| compound | system | theory | remark | E_form,min + E_mig (long-range), charge +1 [eV] |
|---|---|---|---|---|
| hydrogen interstitial (H_i) in a-In-Ga-Zn-O with In:Ga:Zn = 2:2:1 | mean over samples, Fermi level at the conduction band minimum, against ½H2 | r2SCAN | a learned potential made the glass; the activation energy is too high, to judge by measurements | 0.01 |
| interstitial H in amorphous In-W-O with an In/W atomic ratio of 5/1 | 165-atom sample no. 2, Fermi level at the conduction band minimum, against ½H2 | HSE06 (relaxed in HSE06) | a learned potential made the glass; the activation energy is too high, to judge by measurements on In-Ga-Zn oxides | 0.68 |